{"formula": "GeOsSe", "sg": "P21/c", "xc": "r2SCAN+rVV10", "volume [Å³/atom]": 17}
{"formula": "Pr6OsBr10", "sg": "P-1", "xc": "r2SCAN+rVV10", "volume [Å³/atom]": 34}
{"formula": "C₅Nb₂Ta₃", "sg": "I4/mmm", "xc": "r²SCAN", "volume [Å³/atom]": 11}
{"formula": "C₄Ti₂V₃", "sg": "C2/m", "xc": "r²SCAN", "volume [Å³/atom]": 10}
{"formula": "Ni₆TaZr₅", "sg": "Amm2", "xc": "r²SCAN", "volume [Å³/atom]": 16}
{"formula": "PbPd₂Sm", "sg": "Pmma", "xc": "r²SCAN", "volume [Å³/atom]": 22}
{"formula": "As₄Cs₁₉F₈InS₁₆", "sg": "Amm2", "xc": "r²SCAN", "volume [Å³/atom]": 35}
{"formula": "CdLi₂O₄Ti", "sg": "I4̄2m", "xc": "r²SCAN", "volume [Å³/atom]": 12}
{"formula": "Ba₄Ge₂O", "sg": "P2₁/m", "xc": "r2SCAN+rVV10", "volume [Å³/atom]": 34}
{"formula": "N₄Si₂Ti", "sg": "P3̄m1", "xc": "r²SCAN", "volume [Å³/atom]": 10}
{"formula": "Al₅Mg₂S₆ScTe₅", "sg": "R3̄m", "xc": "HSE06+D3", "volume [Å³/atom]": 24}
{"formula": "O₆Pt₃Sr", "sg": "Cmmm", "xc": "r2SCANh", "volume [Å³/atom]": 12}